crystal	case	method	remark	log10 of the reactive sticking probability at 300 °C, assuming no blocking by the layer
reaction Rh(MeCp)(chd)* → Rh(chd)* + (MeCp)* on Rh(111) precovered with 10.2 H per nm²	1.57 nm² cell, chd: 1,3-cyclohexadiene	harmonic transition-state theory on r2SCAN+rVV10//rev-vdW-DF2	the same calculation in rev-vdW-DF2 missed its lab check on clean surfaces' barriers; the path may rise further; any barrier to entering the layer is left out; only an estimate, as no saddle converged; the slab's lower magnetic state isn't used; may be too fast, as any rise to the separated fragments isn't counted	0.0